Simulation summary

Al₂MgS₂Se₂ (I4₁md), (001) biaxial strain, ε = +1.2%; PET-OMAD-S (machine-learned potential); energy relative to the unstrained cell: 1.287 meV/atom; mean in-plane stress, positive in tension: 0.779 GPa